{"compound": "fcc Al Σ11 (113)[1-10] symmetric tilt GB with O at the boundary", "system": "1.08 solute atoms per nm²", "method": "RPBE", "remark": "the same calculation in r2SCAN missed its lab check", "ΔE_seg of the lowest-energy segregation site vs. the most stable bulk Al site (negative = favourable) [eV]": -0.09}